Compound & Symmetry & Theory & R at λ = 450 nm [%] & R at λ = 550 nm [%] & R at λ = 633 nm [%] & R at λ = 650 nm [%] \\
\hline
Ta$_{4}$CoP & No. 97 & DFT-r2SCAN & 53 & 52 & 54 & 55 \\
Fe$_{3}$NiB$_{2}$ & No. 42 & DFT-r2SCAN & 53 & 53 & 53 & 53 \\